PBEsol (partly with r²SCAN force constants) + T-matrix and Boltzmann transport predicts that Ta on Ga's site in zinc-blende GaP in F-43m (neutral, 2 unpaired electrons) (remark: the same calculation in r2SCAN missed its lab check; leaves out scattering by the defect's spin or reorientation; from a small supercell, whose images affect the defect strongly) has a threshold defect concentration (lowering the lattice thermal conductivity at 300 K by 10%) of 1.4e+18 cm⁻³ and a threshold defect concentration (lowering the lattice thermal conductivity at 300 K by 50%) of 3.3e+19 cm⁻³.
CCSD(T)//ωB97X-D3(BJ) predicts that the gas-phase reaction e + P(SH)<sub>2</sub> → SH⁺ + P(SH) + 2e (remark: not checked against measurements; a ground state's spin is unsure) has a thermochemical threshold energy at 0 K of 13.03 eV.
PBEsol ΔSCF on r²SCAN+rVV10 geometries predicts that a C atom (in a molecule with no bond to the surface; bonded to 2 H, N and C; one of 3 alike) of intact adsorbed NEt3 on amorphous SiO2 with 4.1 OH per nm² (coverage 0.69 per nm²) (remark: not checked against measurements; one small patch, and a learned potential made the glass; the surface is metastable, as it has a lower form; at best metastable, as a reacted form is lower) has a core-level C 1s binding-energy shift (relative to C bonded to 2 H, N and C in gaseous NEt3) of 0.18 eV.
r2SCAN gives Ru at the Σ7 (321)[-111] symmetric tilt grain boundary in bcc Mo (most stable site, one solute atom per 0.93 nm²) a shortest Ru-Mo distance from the solute of 2.48 Å, a Bader charge of the Ru solute of -0.94 e and a Voronoi volume of the Ru solute of 15.1 Å³.
HSE06 predicts that a near-interface O vacancy with 2 N substituted for 2 O beside it, for amorphous HfO<sub>2</sub> on amorphous In<sub>3</sub>GaZn<sub>2</sub>O<sub>8</sub> (0.5 Å into the amorphous In3GaZn2O8 from interface 1) (remark: one site in one model; one charge is only metastable; the glass itself may hold the carrier; a nearby site is lower; a lower state of another sort isn't counted; the defect moves or rebonds away from this site; includes a wider rearrangement of the stack; this method missed its lab check) has a transition level above valence band of amorphous In3GaZn2O8 (+3/+2) of 2.60 eV.
transition-state theory on r²SCAN+rVV10 gives bis(tert-butylimido)bis(dimethylamido)molybdenum adsorbed on a full inhibitor layer of aniline (bound by aniline → C6H6N* + ½ H2; 4.5 per nm²), less one molecule per cell, on pristine (100) surface of TiN (1.78 nm² cell, gas at 10 Pa) (remark: not checked against measurements; with estimated vibrations) a log10 of the equilibrium fractional coverage by the intact molecule, ignoring reactions (250 °C) of -9.6.
DD-PBE0 on HSE06 geometries gives Si<sub>i</sub> in zinc-blende Si<sub>0.5</sub>Ge<sub>0.5</sub> (an ordered alloy, charge +1, spin 1/2, about C1 symmetry, nucleus: Ge with 3 Si at 2.37 to 2.44 Å and 1 Ge at 2.49 Å, 3.5 Å from the atom with the most spin) (remark: this charge is never the stable one; sensitive to the k-mesh; the isotropic part lacks core polarization) an isotropic ⁷³Ge hyperfine coupling a of -18.0 MHz and an axial ⁷³Ge hyperfine coupling b (A∥ = a + 2b) of -5.79 MHz.
B3LYP-D4/C-PCM gives the aqueous cleavage of the Si-O bond of Si(CH3)2(CH2OC(O)(C(CH3)(=CH2)))-OCH3 by OH⁻ (3 further explicit waters, etchant at 1 mol/L, associative path) (remark: this method missed its lab check) a Gibbs energy rise at 25 °C (between the two points that set ωB97M-V's barrier) of 64.3 kJ/mol.